Simulation summary

Rh₅RuAl₆ (Cmmm) / HSE / elastic-constant Debye temperature T_D 564.9 K
Cs₂La₂TeSe₃ (P3m1) / GGA-PBEsol / elastic-constant Debye temperature T_D 183.1 K